DFT results

MoS2 in the monolayer limit, one impact of a neutral 25 eV Ne atom, incident along the normal, aimed at a point 0.1 Å from the highest Mo atom, on a line that passes 1.77 Å from S at the top and 1.80 Å from S at the top, slab at 0 K
functional: r2SCAN molecular dynamics
remark: one trajectory, not a mean
Ne projectile depth at deepest penetration (from the topmost host atom, positive downward): 0.17 Å
smallest projectile–Mo internuclear distance during the collision: 1.46 Å
smallest projectile–S internuclear distance during the collision: 1.86 Å
max. recoil KE of any S slab atom: 4.13 eV
max. recoil KE of any Mo slab atom: 5.86 eV